At the r2SCAN meta-GGA level, CoMgSb (space group F-43m, no. 216) shows a phonon-limited resistivity at 300 K of 14 μΩ cm.
At the DFT (PBEsol) level, Y2Pt2Ag (space group Immm, no. 71) (at the lattice parameters of Y2Pt2Cu) shows a phonon-limited resistivity at 300 K of 26 μΩ cm.